DFT results

* 4H-SiC, complex formed by a carbon-on-silicon antisite and a vacant silicon site, on the hexagonal site of Si and the hexagonal site of Si, net spin 1 μB at charge +1 and 0 μB at charge 0: DD-r²SCAN (remark: the same atoms are lower as another defect; may be a broken-symmetry spin state; the spin is unsure; from an extrapolated curve; such barriers missed their lab check, and real ones can be far lower) ΔE<sub>b</sub> for electron capture, q = +1 (classical, from potential energy curves along the configuration coordinate) 0.70 eV
* monoclinic ZrO<sub>2</sub>, substitutional magnesium on the zirconium site, net spin 0 μB at charge 0 and 1 μB at charge -1: DFT-HSE06 (remark: one charge is never the lowest (negative U); one vibration describes it poorly; from an extrapolated curve; such barriers missed their lab check, and real ones can be far lower) ΔE<sub>b</sub> for electron capture, q = 0 (classical, from potential energy curves along the configuration coordinate) 0.03 eV, nonradiative electron capture barrier in the Marcus approximation, charge state 0 before capture 0.00 eV
* monoclinic HfO2 in P21/c, Sn on Hf's site next to Ta on Hf's site, net spin 1 μB at charge 0 and 0 μB at charge -1: DFT-HSE06 (remark: one charge is never the lowest (negative U); the host also self-traps holes; such barriers missed their lab check, and real ones can be far lower) classical hole capture barrier at charge -1 from the configuration coordinate diagram 2.16 eV, nonradiative hole capture barrier in the Marcus approximation, charge state -1 before capture 2.03 eV
* rutile (TiO<sub>2</sub>), substitutional mercury on the titanium site, net spin 0 μB at charge 0 and 1 μB at charge -1, in a metastable form at charge -1: DFT-HSE06 (remark: one charge is never the lowest (negative U); depends on the cell's size; the host also self-traps holes; from an extrapolated curve; such barriers missed their lab check, and real ones can be far lower) classical hole capture barrier at charge -1 from the configuration coordinate diagram 1.44 eV, nonradiative hole capture barrier in the Marcus approximation, charge state -1 before capture 2.04 eV